First-principles data

Q: What does harmonic transition-state theory on rev-vdW-DF2 give for the reaction SiF4* → SiF3* + F* on Ru/Si-terminated CsCl-type RuSi(110) precovered with 12.3 F per nm² (surface cell area 0.97 nm²) (remark: this method missed its lab check on clean surfaces' barriers; the surface itself rearranges; the layer rearranges into a lower form than its reference; an adsorbed state may be short-lived; the layer has a lower arrangement that the search missed; counts from the reactant's rearranged layer; may include a further rebuilding of the surface)?
A: The 200 °C forward rate constant, log10(k/s⁻¹) is -10.4, the 300 °C forward rate constant, log10(k/s⁻¹) is -6.6 and the 400 °C forward rate constant, log10(k/s⁻¹) is -3.9.

Q: What does r2SCAN ΔSCF on r2SCAN+rVV10 geometries give for a C atom (bonded to 3 H and Si; one of 3 alike) of intact adsorbed SiMe3(OH) on hydroxylated monoclinic HfO2(-111), with 2.3 terminal OH and 2.3 bridging OH per nm² (coverage 0.76 per nm²) (remark: its lab check passed, but had no case like this)?
A: The binding energy Eb of the carbon 1s level with respect to the vacuum level of the surface without adsorbates (calibrated to one measured line) is 289.38 eV.

Task: estimate the rev-vdW-DF2 result for the reaction AlH(CH3)2* → AlH(CH3)* + CH3* on Al/Rh-terminated RhAl(110) precovered with 3.0 PF3 per nm² (1.01 nm² cell) (remark: the layer rearranges into a higher form than its reference, and a lower one may exist).
Answer: dTS(Al-C), breaking bond 2.64 Å, magnitude of the TS imaginary frequency with the slab atoms held fixed 101 cm⁻¹, net adsorbate charge at the transition state from Bader analysis 0.28 e and ΔZPE‡ (forward) -0.01 eV

Task: estimate the B3LYP-D4/C-PCM with 12 explicit outer waters result for [Zr(C2H3O2)2(OH)3]− in water (pentagonal bipyramidal, singlet, ligand bound by 4 carboxyl O; ligand, in any protonation state: acetate).
Answer: avg. d(Zr–O_carboxyl) 2.334 Å, d_avg(Zr–OH) 2.033 Å, number of H-bonds donated to outer-shell waters 2 and nHB accepted from outer-shell waters 10

Task: estimate the DFT-LDA result for La- and P-codoped o-HfO2 (Pca2₁), La at 3.12% and P at 3.12% of the cation sublattice (zero pressure, one Hf30LaPO64 SQS) (remark: not checked against measurements).
Answer: theoretical band gap Eg (counting any defect levels) 4.0 eV

Task: estimate the G0W0@ωB97X-D3(BJ)//ωB97X-D3(BJ) result for gaseous SiCl2(AsH3) (name: (arsine)dichlorosilicon) (remark: not checked against measurements).
Answer: binding energy of occupied level 10 counted down from the HOMO, degenerate levels counted once 22.1 eV, binding energy of occupied level 11 counted down from the HOMO, degenerate levels counted once 24.3 eV and binding energy of occupied level 12 counted down from the HOMO, degenerate levels counted once 25.0 eV

Task: estimate the PBEsol on r2SCAN geometries result for vacancy-mediated silver diffusion in Mo3Si (Pm-3n, #223) (on the Mo sublattice, in a pair with one Mo vacancy) (remark: not checked against measurements).
Answer: vacancy–solute binding energy, positive for attraction 1.48 eV

Task: estimate the rev-vdW-DF2 on r2SCAN+rVV10 geometries result for one H2O molecule in a-La2Hf2O7 (lowest-energy site in one cell, centered 2.39 Å from the nearest atom of the pristine glass, shortest contact H–O 1.41 Å) (remark: not checked against measurements; a learned potential made the glass; for the intact gas, which may also react with the glass; a lower site may be missing).
Answer: E_sol (vs. free gas, < 0 if bound) -0.35 eV

Q: What does r²SCAN give for a Zn atom (neighbours O at 1.88, 1.89 and 1.91 Å; nearest metal Ga at 3.20 Å; 2.55 Å from the defect) at an O vacancy (charge +2; the missing O was bonded to 1 Ga and 3 Zn; nearest metals Zn at 2.3 Å, Zn at 2.4 Å, Zn at 2.6 Å, Ga at 3.0 Å and Zn at 3.4 Å) in amorphous oxide with a metal composition of In:Ga:Zn = 2:1:3 (remark: such values missed their lab check; a learned potential made the glass)?
A: The ⁶⁷Zn quadrupolar coupling constant C_Q is 50.5 MHz and the electric-field-gradient (EFG) asymmetry η is 0.29.

Q: What does r²SCAN give for an O atom (of a hydroxyl; neighbours Ga at 1.91 Å (which has 5 O), Ga at 1.95 Å (5 O); H at 0.980 Å; 0.98 Å from the defect) at interstitial H (charge -1; as a hydroxyl; nearest metals Ga at 2.4 Å, Ga at 2.6 Å, Zn at 2.7 Å, Ga at 2.8 Å and In at 3.0 Å) in amorphous oxide with a metal composition of In:Ga:Zn = 1:4:1 (remark: not checked against measurements; a learned potential made the glass; it may ionize in a larger cell; metals trap two of the electrons, and in HSE06 such forms are almost never as stable as charge +1; without the cell's charged background, about 0.2 eV higher per unit of positive charge; with the core hole its sign may differ)?
A: The initial-state oxygen 1s core-electron binding energy minus its mean value in the film without defects is 1.01 eV and the initial-state ΔBE(O 1s) vs. the same atom without the defect is 0.67 eV.

Task: estimate the optB88-vdW//rev-vdW-DF2 result for the elementary step MoO2F2* + Si* ⟶ MoO2F* + SiF* on Si-precovered Mo(110) at 10.7 Si per nm² (surface cell area 1.12 nm²) (remark: the same calculation in rev-vdW-DF2 missed its lab check on clean surfaces' barriers; the surface itself rearranges).
Answer: transition-state energy relative to that on the clean surface, both referenced to the gas phase 2.37 eV

Task: estimate the LC-ωPBE-D3(BJ)/SMD//B3LYP-D4 result for the splitting of the Si–N linkage of Si(OSiH3)2(NH2)-NHSiH3 (a molecular model of silicon oxynitride) by the H2F3⁻ anion in aqueous media (3 added explicit waters, c(etchant) = 1 mol/L, along the associative path) (remark: this method missed its lab check; the change with temperature is unreliable; probably overstates the barrier, as another protonated group would leave first; ωB97M-V's Si-N barriers are far below those from measured etch rates).
Answer: log10 of the Eyring rate constant per bond (s⁻¹) at 80 °C and 1 M etchant 5.9

Task: estimate the ωB97M-V/SMD//B3LYP-D4 result for the aqueous cleavage of the Si-O bond of SiF3-OPO(OH)2 (a cluster model of phosphosilicate glass) by HF together with H3O⁺ (associative reaction path, 1 M etchant as a preformed complex, 3 added explicit waters) (remark: this method missed its lab check).
Answer: ΔG(INT1, adduct) at 25 °C relative to separated reactants -32.1 kJ/mol

Q: What does optB88-vdW//rev-vdW-DF2 give for SiH3 adsorbed on the Co/Si-terminated (100) surface of CoSi precovered with 0.6 iPr-dad per nm² (1.56 nm² cell, iPr-dad: 1,4-diisopropyl-1,4-diazabutadiene) (remark: the same calculation in rev-vdW-DF2 missed its lab check on clean surfaces)?
A: The formation energy w.r.t. SiH4(g) + H2(g) is -1.21 eV.

Task: estimate the PBEsol ΔSCF on r2SCAN+rVV10 geometries result for an S atom (in SH; bonded to H, and to Si of the surface) of reacted atomic S (turned into SH (with H from the slab, on Si)) on Si(111), with one H on each top Si atom (coverage 0.87 per nm²) (remark: its lab check passed, but had no case like this; other products may be lower).
Answer: binding energy Eb of the sulfur 2p3/2 level with respect to the vacuum level of the surface without adsorbates (calibrated to one measured line) 167.22 eV

Task: estimate the RPBE on r2SCAN geometries result for Pt_i in amorphous TiSi (initial guess: largest voids, structure relaxed, mean across sites) (remark: the same calculation in r2SCAN missed its lab check; a learned potential made the glass; single hops understate the barrier to diffusion).
Answer: activation energy of the lowest-barrier elementary jump 1.31 eV and E_sol(TS) of the lowest-barrier hop, ref. bulk Pt 0.09 eV

Q: What does r2SCAN with HSE06 band edges give for interstitial Mn in zinc-blende ZnSe (F-43m) (remark: a lower state may be missing; a further charge may be stable)?
A: The highest stable charge q is 2 e and the lower limit of the stable charge states is 0.00 e.

Q: What does optB86b-vdW give for a bilayer of GaSe-type Ga2SeTe (Te-Ga-Ga-Se from the bottom) on ZrSe2 in AbC CbbC stacking (stacking order: bottom → top, anions: uppercase, in-plane lattices: strained to match) (remark: not checked against measurements; rough, as the gap is nearly or fully closed)?
A: The Δφ (electrostatic potential in vacuum, above minus below) is 38.7 mV.

Task: estimate the rev-vdW-DF2 result for one adsorbed Sb atom on the bare (10-10) surface of AlN (remark: not checked against measurements).
Answer: adatom adsorption energy, E_ads = E(slab+atom) − E(slab) − E(atom) -2.379 eV

Task: estimate the rev-vdW-DF2 with HSE06 band edges result for a beryllium dopant on a germanium site in orthorhombic GeSe (Δμi = 0 for all elements, relative to the elemental phases) (remark: not checked against measurements).
Answer: formation energy for EF in the middle of the band gap -0.28 eV and favored charge state for the Fermi level at the gap center 0.00 e

Q: What does DD-r2SCAN give for Co on Hf's site in HfSiO4 (I41/amd) (net spin 6 μB at charge +1 and 5 μB at charge 0) (remark: the same atoms are lower as another defect; the spin is unsure)?
A: The (+/0) CTL above the VBM is 1.13 eV and the (+/0) CTL below the CBM is 7.45 eV.

Task: estimate the HSE06 (relaxed in HSE06) result for O vacancy in amorphous Al–Sn–Zn–O with a cation ratio Al:Sn:Zn of 1:2:4 (remark: a learned potential made the glass; not checked against measurements).
Answer: site-to-site standard deviation of the minimum single-hop vacancy migration barrier, q = +2 0.39 eV

Task: estimate the transition-state theory on RPBE//r2SCAN+rVV10 result for the ligand transfer O* + COF2 → O-COF* + F*, which hands F to a top Sn atom (originally bonded to 5 O) on bare (110) surface of rutile SnO2 (1.29 nm² surface cell) (remark: not checked against measurements; a barrierless path may exist; a higher saddle may lie on the way; sensitive to the slab's thickness; the saddle covers only a later part of the step).
Answer: log10(rate/s⁻¹) per free site, from the gas at 1 Torr and 350 °C -3.8, base-10 logarithm of the forward rate constant in s⁻¹ at 150 °C, with the adsorbed state as the initial state 3.3, base-10 logarithm of the forward rate constant in s⁻¹ at 250 °C, with the adsorbed state as the initial state 5.1 and base-10 logarithm of the forward rate constant in s⁻¹ at 350 °C, with the adsorbed state as the initial state 6.3

Task: estimate the GGA-PBEsol result for substitutional Ga (Au site) at the 1/2⟨110⟩ dislocation of 60° character in Au (Fm-3m, #225) (1/2⟨110⟩(111) slip system, dislocation line along ⟨110⟩, one defect every 8.7 Å along the dislocation).
Answer: distance between Ga and its closest neighboring atom in the bulk 2.86 Å and Löwdin atomic charge on Ga (bulk) -1.08 e